Formula; Symmetry; System; Functional; Remark; Result
ZnS; P3m1; electrons; HSE06 + SOC; -; "max. power factor/τ (T = 300 K) 1.6 ×10¹⁰ W/(m K² s); max. power factor/τ (T = 600 K) 4.8 ×10¹⁰ W/(m K² s); max. power factor/τ (T = 900 K) 8.4 ×10¹⁰ W/(m K² s)"
Ga4AlSb5; R3m; holes; r2SCAN + SOC; The undoped crystal's own electrons and holes change the coefficient by 10 μV/K or more up to 10¹⁸ per cm³ at 600 K and up to 10¹⁹ at 900 K, and the second set's often at heavier doping and lower temperature too. Those values, of which some even have their sign reversed, hang on the gap, and on giving electrons and holes the same relaxation time. r2SCAN usually makes a gap too narrow. HSE06 gives these bands a gap of 0.76 eV; "max. power factor/τ (T = 600 K) 13 ×10¹⁰ W/(m K² s); max. power factor/τ (T = 900 K) 27 ×10¹⁰ W/(m K² s)"
Zn2Ti3O8; P4332; holes; HSE06 + SOC; -; "max. power factor/τ (T = 600 K) 19 ×10¹⁰ W/(m K² s); max. power factor/τ (T = 900 K) 20 ×10¹⁰ W/(m K² s)"
SnGe₄Te₄Se; #160; electrons in the conduction band; r2SCAN + SOC; The undoped crystal's own electrons and holes change the coefficient by 10 μV/K or more up to 10¹⁸ per cm³ at 600 K and up to 10¹⁹ at 900 K, and the second set's often at heavier doping and lower temperature too. Those values hang on the gap, and on giving electrons and holes the same relaxation time. r2SCAN usually makes a gap too narrow. HSE06 gives these bands a gap of 0.61 eV; maximum power factor per unit relaxation time (PF/τ) for Seebeck magnitudes ≥ 100 μV/K at 300 K 13 ×10¹⁰ W/(m K² s)
Ba(OH)Br·2H₂O; #129; hole carriers; HSE06 + SOC; -; "max. power factor/τ (T = 300 K) 8.8 ×10¹⁰ W/(m K² s); max. power factor/τ (T = 600 K) 16 ×10¹⁰ W/(m K² s); max. power factor/τ (T = 900 K) 18 ×10¹⁰ W/(m K² s)"
Ga₁₃Nb₅; #65; hole carriers; HSE06 + SOC; -; max. power factor/τ (T = 900 K) 14 ×10¹⁰ W/(m K² s)
SnPb₃Te₄; #221; electrons in the conduction band; HSE06 + SOC; -; "max. power factor/τ (T = 300 K) 4.8 ×10¹⁰ W/(m K² s); max. power factor/τ (T = 600 K) 19 ×10¹⁰ W/(m K² s); max. power factor/τ (T = 900 K) 45 ×10¹⁰ W/(m K² s)"
Sc₂GeO₅; #15; electrons in the conduction band; r2SCAN + SOC; -; "max. power factor/τ (T = 300 K) 5.1 ×10¹⁰ W/(m K² s); max. power factor/τ (T = 900 K) 12 ×10¹⁰ W/(m K² s)"